We ran GGA-PBEsol on an In substitutional on Ti (InTi) in tetragonal Ti$_2$PbBaO$_6$ in I4mm (substitution level 1/6) and found that its lattice parameter a is 5.591 Å, its length of lattice vector c is 8.400 Å, its average bond length at the dopant site (5 nearest neighbors) is 2.101 Å and its ΔV$_{atom}$/V$_{atom}$ is 3.470 %.
We ran GGA-PBEsol on a (11$\bar{2}$0)-oriented rhombohedral SnMgAs$_2$ surface in R3m (d$_{slab}$ = 6.4 Å) and found that its workfunction is 5.02 eV.
We ran GGA-PBE on a (11$\bar{2}$0)-oriented rhombohedral HfTiCN surface in R3m (d$_{slab}$ = 7.9 Å) and found that its workfunction is 3.29 eV.
When half-Heusler TiPtGe in F-43m is calculated with GGA-PBEsol, the atomic volume is 17.3 A^3/atom.
When tetragonal ZnNaAs in P4/nmm (with +2.25% equibiaxial strain applied parallel to (001)) is calculated with GGA-PBEsol, the lattice parameter a is 4.217 Å and the length of lattice vector c is 6.945 Å. In the lab, unstrained ZnNaAs (C38, P4/nmm) shows a = 4.176, c = 7.088 Å.
When a (111)-oriented pyrite-type PtSb$_2$ surface in Pa$\bar{3}$ (d$_{slab}$ = 11.2 Å) is calculated with GGA-PBEsol (remark: doubtful: the cells may differ in a second way, such as a distortion that only some of them made, so their differences needn't come from the stated change), the γ$_{surf}$ is 1.13 J m-2.
We ran r2SCAN+rVV10 on a freestanding sheet of rhombohedral GeSb$_2$Te$_4$ in R3m (2 monolayers) (remark: doubtful) and found that its valence band maximum below the vacuum level is 5.21 eV.
When the (11-20) surface of Ga5As4Sb in R3m (8.3 Å film) is calculated with PET-MAD-S 1.6+D3(BJ) (machine-learned potential), the γ$_{surf}$ is 0.76 J m-2.
We ran GGA-PBE on a (010)-oriented orthorhombic CaCl$_2$ surface in Pnnm (d$_{slab}$ = 16.2 Å) and found that its valence band maximum below the vacuum level is 7.87 eV.
When a (101)-oriented tetragonal Ce$_2$O$_2$Te surface in I4/mmm (d$_{slab}$ = 3.9 Å) is calculated with GGA-PBE, the mean distance to the closest neighbouring atom is 2.397 Å, the film thickness measured between the outermost atomic centers is 2.038 Å and the minimum interatomic distance is 2.210 Å.
When a (010)-oriented orthorhombic CoFe$_3$ surface in Cmmm (d$_{slab}$ = 5.9 Å) is calculated with GGA-PBEsol, the computed energy band gap is 0.00 eV.
When orthorhombic ordered Mg$_{0.25}$Zn$_{0.75}$O in Amm2 is calculated with rigid-ion Morse (force field), the atomic volume is 12.3 A^3/atom.